Formula, Symmetry, System, Method, Local magnetic moment on Re in the most stable configuration [μ_B], Relaxation volume in the lowest-energy state [Å³], d_min(Re-Zr) in the lowest-energy configuration [angstrom]
zirconium, "P6_3/mmc, No. 194", "Re diffusion by exchange with a vacancy, substituting for Zr, as a complex with a vacant Zr site", r²SCAN, 0, -24.5, 2.83